DFT results

Within LDA, Au$_5$Zn (P$\bar{6}$2m) is found to have an average volume per atom of 16.2 Å³ per atom.
Cd$_4$O$_5$Sn (I4) was studied in r²SCAN, where its average electron effective mass equals 0.74 m₀.
Within TASK, CrF$_4$Sr (I4/mcm) (in the ferromagnetic phase) is found to have a maximum spin magnetic moment on a single atom of 3.860 Bohr magnetons.
Ag$_3$CuSr$_4$Zn$_2$ (Cm) (under biaxial strain of +1% in the (001) plane) was studied in HSE, where its theoretical bandgap energy equals 0.00 eV.
C4F6 (R-3m) was studied in LDA, where its theoretical bandgap energy equals 6.04 eV.
Within SCAN+rVV10, rock salt AlN (uniaxial [110] strain of -1%) (remark: doubtful) is found to have an average electron effective mass of 0.40 m₀.
Within vdW-DF3-opt2, Ta2CrAg (P4/mmm) is found to have an average volume per atom of 16.2 Å³ per atom.
Within PET-OMat-S (machine-learned potential), LiNi$_2$Pd$_2$Pt$_4$ (Imm2) is found to have a lowest zone-center optical phonon frequency (negative if imaginary) of 82.31 cm-1.
Lu$_2$SSe$_2$ (C2/m) (C2/m atomic arrangement) was studied in PBEsol+D3(BJ) (remark: doubtful: it includes the strain energy of another functional's geometry), where its ΔE vs. Immm order equals -6.370 meV atom⁻¹.
Ag$_2$Al$_6$MoNi (Amm2) was studied in r²SCAN, where its average volume per atom equals 14.9 Å³ per atom.
Within r²SCAN+D4, C$_6$N$_6$O$_3$ (P2$_1$) is found to have an average volume per atom of 12.9 Å³ per atom.
AlGaS$_2$Te (P4$_3$) was studied in GGA-PBEsol, where its G$_H$ equals 19.93 GPa, its isotropic Young's modulus in the Voigt–Reuss–Hill (VRH) scheme equals 48.23 GPa, its largest normal-mode wavenumber at the simulation cell's Brillouin-zone center equals 436.9 cm-1, its ΔE vs. Pmm2 order equals 0.266 meV atom⁻¹, its ν (Hill average) equals 0.210 and its polycrystalline longitudinal sound velocity equals 3.768 km/s.
AlInLi$_2$SSe$_3$ (P1) was studied in GGA-PBEsol, where its theoretical lowest direct band-gap energy E$_{dir}$ equals 2.282 eV.
C$_{10}$H$_{14}$O$_4$Pt (P$\bar{1}$) was studied in LDA (remark: doubtful), where its orientationally averaged effective hole mass (harmonic average) equals 2.122 m₀.
Ca$_2$HgMgP$_4$ (I$\bar{4}$m2) was studied in HSE, where its theoretical bandgap energy equals 0.00 eV.
Within GGA-PBEsol, Hf3FeIr2 (P4/mmm) (+2.4% biaxial strain in the (001) plane) is found to have a spin polarisation near the Fermi level of 20.46 %, a maximum spin magnetic moment on a single atom of 0.859 Bohr magnetons, a strain energy of 14.27 meV atom⁻¹ and a half-trace of the in-plane stress tensor (compression negative) of 7.033 GPa.